DFT results

Compound & Symmetry & System & Method & N(EF) [states/(eV atom)] \\
\hline
cubic Au & Fm-3m & freestanding 0.41 nm (100) film, 2 monolayers & PBEsol on rescaled r2SCAN geometries & 0.331 \\
cubic Rh & Fm-3m & randomly distributed H interstitials, defect-to-lattice-site ratio 5.8:100 & PBEsol & 1.2 \\